{"compound": "CdSn₃Se₄", "space_group": "No. 166", "system": "(10-10) facet, 4.8 Å film", "method": "DFT (PBEsol)", "remark": "doubtful: the cells may differ in a second way, such as a distortion that only some of them made, so their differences needn't come from the stated change", "calculated band gap [eV]": 0.53}
{"compound": "Ta₂W₅", "space_group": "No. 12", "method": "BEEF-vdW", "calculated band gap [eV]": 0.00}